LaFeIrSi2 (lanthanum iron iridium silicide) (space group #119), (100) surface plane, d_slab = 12.2 Å by BLYP (remark: doubtful: it includes the strain energy of another functional's geometry) -> surface energy σ 1.31 J/m2
PaO2 (protactinium oxide) (space group #225), (110) surface plane, d_slab = 7.6 Å by HSE06 (remark: doubtful: it includes the strain energy of another functional's geometry) -> surface energy σ 1.35 J/m2
YAuO (yttrium gold oxide) (space group #129), (100) surface plane, d_slab = 3.8 Å by MACE-MPA-0 (machine-learned potential) -> surface energy σ 0.71 J/m2
Ag-Zn-Ga compound Ag2Zn8Ga (space group #12), (100) surface plane, d_slab = 6.7 Å by N12 (remark: doubtful: it includes the strain energy of another functional's geometry) -> surface energy σ 1.08 J/m2
Sc-Pd-Sn compound ScPd2Sn (space group #194), (10-10) surface plane, d_slab = 7.7 Å by PBEsol -> surface energy σ 1.68 J/m2
Pt-Cu-Al compound PtCuAl (space group #216), (110) surface plane, d_slab = 4.1 Å by r2SCAN+SOC -> surface energy σ 1.34 J/m2
Co-Ni-Cu compound CoNi2Cu (space group #139), (100) surface plane, d_slab = 5.2 Å by EAM (force field) -> surface energy σ 1.83 J/m2
Ag2H2F5 (space group Immm), (010) surface, 4.8 Å film by HSE06 (remark: doubtful: it includes the strain energy of another functional's geometry) -> surface energy σ 0.08 J/m2
TaPd2Zn (space group P4/mmm), (110) surface, 6.0 Å film by mBEEF (remark: doubtful: it includes the strain energy of another functional's geometry) -> surface energy σ 1.86 J/m2
Rh-Pt-Pd compound RhPtPd4 (space group #12), (001) surface plane, d_slab = 8.4 Å by PBEsol -> surface energy σ 1.95 J/m2
Ta-Ni-Zn compound Ta2Ni3Zn (space group #194), (10-10) surface plane, d_slab = 4.2 Å by AM05 (remark: doubtful: it includes the strain energy of another functional's geometry) -> surface energy σ 3.10 J/m2
HgZn2S2Se (space group P3m1), (11-20) surface, 7.9 Å film by LDA (remark: doubtful: it includes the strain energy of another functional's geometry) -> surface energy σ 0.51 J/m2